First-principles data

Compound	Space group	Case	Theory	Remark	Result
cubic magnesium germanide	-	using the Mg$_{2}$Si cell parameters	GGA-PBEsol	-	⟨d$_{NN}$⟩ 2.739 Å; average Ge-site bond length (8 nearest neighbors) 2.739 Å
Mg3Hg	Pm-3m	on the lattice of Mg3In	GGA-PBEsol	-	⟨d$_{NN}$⟩ 3.148 Å; average Hg-site bond length (12 nearest neighbors) 3.148 Å
ScGe$_{2}$SbTe$_{5}$	P3m1	biaxially strained by +2% in the (0001) plane, cell otherwise fixed	rev-vdW-DF2	-	⟨d$_{NN}$⟩ 2.960 Å; shortest Sc nearest-neighbour distance 2.908 Å; longest Sc bond length in the first coordination shell 3.051 Å
NbSSe	-	ultrathin sheet, uniaxial strain of +0.75% in the sheet plane, transverse to the shortest primitive vector	GGA-PBE	-	⟨d$_{NN}$⟩ 2.526 Å; distance between the outermost atomic planes 3.227 Å; shortest Nb nearest-neighbour distance 2.477 Å; longest Nb bond length in the first coordination shell 2.630 Å; in-plane transverse strain -0.262 %
ZrTa2C3	P-3m1	+2.4% uniaxial strain along [0001], other dimensions held	r²SCAN	-	⟨d$_{NN}$⟩ 2.267 Å; shortest Ta nearest-neighbour distance 2.245 Å; longest Ta bond length in the first coordination shell 2.268 Å
Y$_{2}$PtSnO$_{6}$	R$\bar{3}$	using the La$_{2}$PtSnO$_{6}$ cell parameters	GGA-PBEsol	-	⟨d$_{NN}$⟩ 2.143 Å; average Y-site bond length (3 nearest neighbors) 2.261 Å
HfWB	P3m1	using the HfWC cell parameters	GGA-PBEsol	-	⟨d$_{NN}$⟩ 2.200 Å; average B-site bond length (6 nearest neighbors) 2.227 Å
ordered Sn$_{0.25}$Ge$_{0.75}$	Cm	shear strain of +1.5% between the [001] and [100] directions	GGA-PBEsol	-	⟨d$_{NN}$⟩ 2.502 Å; shortest Ge nearest-neighbour distance 2.450 Å; longest Ge bond length in the first coordination shell 2.651 Å
Li$_{5}$HfP$_{3}$	C2/c	biaxially strained by -2.4% in the (001) plane, cell otherwise fixed	GGA-PBE	-	⟨d$_{NN}$⟩ 2.497 Å; shortest Li nearest-neighbour distance 2.476 Å; longest Li bond length in the first coordination shell 3.090 Å
Ta$_{4}$WC$_{5}$	R$\bar{3}$m	biaxially strained by +1.5% in the (0001) plane, cell otherwise fixed	GGA-PBE	-	⟨d$_{NN}$⟩ 2.247 Å; shortest C nearest-neighbour distance 2.228 Å; longest C bond length in the first coordination shell 2.266 Å
Re$_{2}$CoSi	F$\bar{4}$3m	using the Mn$_{2}$CoSi cell parameters	GGA-PBE	-	⟨d$_{NN}$⟩ 2.433 Å; average Re-site bond length (8 nearest neighbors) 2.433 Å
Pb$_{4}$SSe$_{2}$Te	Pmm2	biaxially strained by -4.5% in the (001) plane, cell otherwise fixed	rev-vdW-DF2	-	⟨d$_{NN}$⟩ 2.955 Å; shortest Pb nearest-neighbour distance 2.881 Å; longest Pb bond length in the first coordination shell 3.393 Å
K2Hg2PSb	P-6m2	on the lattice of K2Hg2AsSb	GGA-PBEsol	-	⟨d$_{NN}$⟩ 2.998 Å; average P-site bond length (3 nearest neighbors) 2.704 Å
ZrV2W3	Cmmm	on the lattice of TaV2W3	LDA	-	⟨d$_{NN}$⟩ 2.569 Å; average Zr-site bond length (14 nearest neighbors) 2.969 Å
Mg$_{4}$HfSiO$_{8}$	C2/m	+2% uniaxial deformation along [010], cell otherwise fixed	GGA-PBE	-	⟨d$_{NN}$⟩ 1.922 Å; shortest O nearest-neighbour distance 1.795 Å; longest O bond length in the first coordination shell 2.140 Å
Sn2TiTaO6	Pmm2	+2% biaxial strain in the (001) plane, other dimensions held	r²SCAN	-	⟨d$_{NN}$⟩ 2.002 Å; shortest Ta nearest-neighbour distance 1.845 Å; longest Ta bond length in the first coordination shell 2.267 Å
ordered Mg$_{0.2}$Zn$_{0.8}$O	I$\bar{4}$m2	biaxially strained by +3% in the (110) plane, cell otherwise fixed	GGA-PBEsol	-	⟨d$_{NN}$⟩ 2.012 Å; shortest O nearest-neighbour distance 2.009 Å; longest O bond length in the first coordination shell 2.019 Å
PbO	-	sheet, -1.5% uniaxial strain in its plane, at right angles to a shortest lattice vector	GGA-PBE	-	⟨d$_{NN}$⟩ 2.343 Å; distance between the outermost atomic planes 2.394 Å; shortest Pb nearest-neighbour distance 2.343 Å; longest Pb bond length in the first coordination shell 2.362 Å; in-plane transverse strain 1.539 %
GeSi$_{2}$O$_{6}$	C2	(100) biaxial strain, ε = +1%	GGA-PBE	doubtful	⟨d$_{NN}$⟩ 1.657 Å; longest O bond length in the first coordination shell 1.770 Å
zinc metaphosphate	C2/c	shear strain of +4.5% between the [001] and [010] directions	GGA-PBE	-	⟨d$_{NN}$⟩ 1.584 Å; shortest P nearest-neighbour distance 1.492 Å; longest P bond length in the first coordination shell 1.618 Å
Fe$_{3}$Pt$_{3}$Pd$_{2}$Ni$_{4}$	Pmm2	shear strain of +1.12% between the [010] and [100] directions	GGA-PBE	-	⟨d$_{NN}$⟩ 2.575 Å; shortest Fe nearest-neighbour distance 2.482 Å; longest Fe bond length in the first coordination shell 2.774 Å
CaTaO$_{3}$	Pm$\bar{3}$m	using the SrTaO$_{3}$ cell parameters	GGA-PBEsol	-	⟨d$_{NN}$⟩ 2.178 Å; average Ca-site bond length (12 nearest neighbors) 2.845 Å
Cs$_{2}$Na$_{2}$OBr$_{2}$	I4/mmm	using the Rb$_{2}$Na$_{2}$OBr$_{2}$ cell parameters	PBE+D3(BJ)	-	⟨d$_{NN}$⟩ 2.491 Å; average Cs-site bond length (2 nearest neighbors) 2.774 Å
K$_{5}$AgS$_{3}$	P$\bar{6}$2m	biaxially strained by +3% in the (0001) plane, cell otherwise fixed	GGA-PBEsol	-	⟨d$_{NN}$⟩ 2.890 Å; shortest K nearest-neighbour distance 3.124 Å; longest K bond length in the first coordination shell 3.338 Å